Calculated properties

When Ca2CN2O (space group R-3m) is calculated with MACE-MPA-0 (machine-learned potential) (remark: without LO-TO splitting), the highest-frequency Γ mode without LO–TO splitting is 2101 cm^-1.